Computed values

[DFT-PBE] SnAgAu2 (P-6m2, no. 187), constrained to the Au2CuSn lattice: DOS within ~0.2 eV of E_F = 0.346 states/eV per atom, Fermi velocity averaged over the Fermi surface = 10.07 10⁵ m/s
[DFT-r2SCAN] rock-salt NbC: DOS within ~0.2 eV of E_F = 0.354 states/eV per atom, Fermi velocity averaged over the Fermi surface = 8.450 10⁵ m/s
[PBE+D4] InCdTeSe (P4/mmm, no. 123), uniaxial strain ∥ [110]: +4.5%, transverse dimensions constant: DOS within ~0.2 eV of E_F = 0.245 states/eV per atom, Fermi velocity averaged over the Fermi surface = 10.50 10⁵ m/s, energy relative to the unstrained structure = 15.40 meV per atom, uniaxial stress (+ tensile, − compressive) = 3.719 GPa
[PBE+D3(BJ)] Pd2HfTe4Se2 (P3m1, no. 156): DOS within ~0.2 eV of E_F = 0.483 states/eV per atom
[optB86b-vdW] Ni2PtFe (Pmm2, no. 25): DOS within ~0.2 eV of E_F = 0.885 states/eV per atom, spin polarization near the Fermi level = -59.19 %, highest spin moment of any atom = 3.021 Bohr magnetons
[DFT-PBE] β-brass (CuZn) (Pm-3m): DOS within ~0.2 eV of E_F = 0.253 states/eV per atom, Fermi velocity averaged over the Fermi surface = 13.44 10⁵ m/s, ħω_p (directional average) = 9.585 eV, bulk resistivity × MFP, directional mean = 7.262 10⁻¹⁶ Ω m²
[revPBE] CoO (P42/mmc): DOS within ~0.2 eV of E_F = 1.296 states/eV per atom, Fermi velocity averaged over the Fermi surface = 1.371 10⁵ m/s, spin polarization near the Fermi level = -68.87 %, highest spin moment of any atom = 0.488 Bohr magnetons [experimental value: CoO (NaCl type, Fm-3m): ordered moment = 3.8 μB (for Co, extrapolated to 0 K)]
[DFT-PBE] HfCo2Si2 (I4/mmm, no. 139), -4.5% isotropic strain within the (001) plane: DOS within ~0.2 eV of E_F = 0.484 states/eV per atom, energy relative to the unstrained structure = 67.29 meV per atom, average in-plane normal stress (+ tensile, − compressive) = -18.78 GPa
[rev-vdW-DF2] ordered Ga0.5Al0.5BN2 (P3m1, no. 156), at 2 GPa: DOS within ~0.2 eV of E_F = 0.178 states/eV per atom
[DFT-r2SCAN] Sn2SbTaO6 (Pmm2, no. 25): DOS within ~0.2 eV of E_F = 0.229 states/eV per atom
[DFT (LDA)] SnNbSe2Te2, 2D sheet, +4.8% in-plane biaxial strain: DOS within ~0.2 eV of E_F = 0.440 states/eV per atom
[DFT-PBE] Si2CGe (Pmm2, no. 25), shear strain of +2.25% between the [100] and [001] directions: DOS within ~0.2 eV of E_F = 0.134 states/eV per atom, energy relative to the unstrained structure = 2.435 meV per atom, tangential stress = 2.192 GPa
[DFT-PBE] AgMo (Cmmm, no. 65), -2.4% [100] uniaxial strain: DOS within ~0.2 eV of E_F = 0.693 states/eV per atom, Fermi velocity averaged over the Fermi surface = 5.652 10⁵ m/s, energy relative to the unstrained structure = 1.168 meV per atom, uniaxial stress (+ tensile, − compressive) = -1.012 GPa
[WC] W3Ta3N4 (P4mm, no. 99), uniaxial strain ∥ [001]: +2.25%, transverse dimensions constant: DOS within ~0.2 eV of E_F = 0.270 states/eV per atom
[WC] Nb2Si3C3Sn2 (P3m1, no. 156): DOS within ~0.2 eV of E_F = 0.672 states/eV per atom
[DFT-PBEsol] AlCuTi2 (Pmmm, no. 47): DOS within ~0.2 eV of E_F = 0.924 states/eV per atom, Fermi velocity averaged over the Fermi surface = 3.372 10⁵ m/s
[DFT-PBEsol] eta-Fe2C, spin-restricted: DOS within ~0.2 eV of E_F = 1.799 states/eV per atom, total energy with respect to the ferromagnetically initialised solution = 134.1 meV per Fe atom
[DFT-PBE] ordered Si0.5Sn0.5 (I-4m2, no. 119): DOS within ~0.2 eV of E_F = 0.420 states/eV per atom, Fermi velocity averaged over the Fermi surface = 12.02 10⁵ m/s
[DFT-PBE] ZrNbO4 (P4/mmm, no. 123), +3.6% [110] uniaxial strain: DOS within ~0.2 eV of E_F = 0.747 states/eV per atom, energy relative to the unstrained structure = 18.24 meV per atom, uniaxial stress (+ tensile, − compressive) = 15.04 GPa
[LAK] Pd4Se (P-421c), +1% biaxial strain in the (001) plane, other dimensions held: DOS within ~0.2 eV of E_F = 0.470 states/eV per atom
[DFT-PBE] Zn2RuLi (Fm-3m, no. 225): DOS within ~0.2 eV of E_F = 0.465 states/eV per atom, Fermi velocity averaged over the Fermi surface = 5.042 10⁵ m/s, arithmetic mean of the Voigt and Reuss shear moduli = 38.26 GPa, VRH Young's modulus = 102.7 GPa, elastic stiffness constant C11 = 126.0 GPa, elastic stiffness constant C12 = 99.20 GPa
[DFT-r2SCAN] Pb2RuSnO6 (P4/mmm): DOS within ~0.2 eV of E_F = 0.220 states/eV per atom, spin polarization near the Fermi level = -87.83 %, highest spin moment of any atom = 1.464 Bohr magnetons
[DFT (LDA)] Nb4C2PS (P-6m2): DOS within ~0.2 eV of E_F = 0.429 states/eV per atom
[DFT-PBEsol] WAsBi (Pmn21, no. 31): DOS within ~0.2 eV of E_F = 0.550 states/eV per atom
[LAK] Co2PtAl2 (I4/mmm): DOS within ~0.2 eV of E_F = 0.407 states/eV per atom, spin polarization near the Fermi level = -27.30 %, highest spin moment of any atom = 1.675 Bohr magnetons
[rVV10] CdPbS2 (P4/mmm, no. 123), constrained to the PbCdSe2 lattice: DOS within ~0.2 eV of E_F = 0.151 states/eV per atom, Fermi velocity averaged over the Fermi surface = 5.344 10⁵ m/s
[DFT-PBEsol] ordered Ba0.5Sr0.5RuO3 (Amm2, no. 38), -0.5% isotropic strain within the (010) plane: DOS within ~0.2 eV of E_F = 0.592 states/eV per atom, energy relative to the unstrained structure = 0.854 meV per atom, average in-plane normal stress (+ tensile, − compressive) = -1.946 GPa
[WC] Ni2In-type Co2Ge: DOS within ~0.2 eV of E_F = 1.044 states/eV per atom
[DFT-PBE] AuIn4Sb5 (R3m, no. 160), constrained to the In4GaSb5 lattice: DOS within ~0.2 eV of E_F = 0.438 states/eV per atom
[DFT-PBE] PtRuCuAl (Pmmm), at 9 GPa: DOS within ~0.2 eV of E_F = 0.724 states/eV per atom
[SCAN] Ti3TaSi2Ge2 (Pmmm, no. 47): DOS within ~0.2 eV of E_F = 0.542 states/eV per atom
[rev-vdW-DF2] AlTiN2 (R3m, no. 160): DOS within ~0.2 eV of E_F = 0.478 states/eV per atom, Fermi velocity averaged over the Fermi surface = 2.382 10⁵ m/s